Rb₂ThB₂O₆ in R-3m was studied in r2SCAN, where its ab-plane effective electron mass equals 0.53 mₑ and its electron mass parallel to the c-axis equals 0.45 mₑ.

Within r2SCAN+rVV10, tetrachloro(2,2'-bipyridine)platinum(IV) in P-1 is found to have an electron effective mass m_e* at 15° from c of 1.3 mₑ, a m_n* at 17° to the bc-plane normal of 2.1 mₑ and a m_e* at 3° from the (010) plane normal of 7.3 mₑ.